Calculated properties

Within HISS, H added to a Zn vacancy near the interface of amorphous HfO₂ on amorphous InGaZn₄O₇ (2.2 Å into the amorphous InGaZn4O7 from interface 1) (remark: one site in one model; a metastable level in HSE06; the passivant doesn't stay bonded at the defect; the defect moves or rebonds away from this site; includes a wider rearrangement of the stack; the same calculation in HSE06 missed its lab check) is found to have an E(+2/+1) − E_V, with E_V of amorphous InGaZn₄O₇ of 1.95 eV.

an O vacancy near the interface of amorphous Al2O3 on amorphous InGaZn4O7 (3.9 Å into the amorphous Al2O3 from interface 2, at a site bonded to 4 Al) was studied in HISS (remark: one site in one model; one charge is only metastable; a nearby site is lower; a lower state of another sort isn't counted; a lower structure may be missing; the same calculation in HSE06 missed its lab check), where its E(+2/+1) − E_V, with E_V of amorphous InGaZn₄O₇ equals 4.90 eV and its E(+2/0) − E_V, with E_V of amorphous InGaZn₄O₇ equals 4.58 eV.